Sc4SnGeO4 (No. 65) / DFT (PBEsol) (remark: doubtful: the cell and its end members may not have kept one structure) / energy of mixing from Sc2SnO2 and Sc2GeO2 in the I4/mmm structure 2.070 meV/atom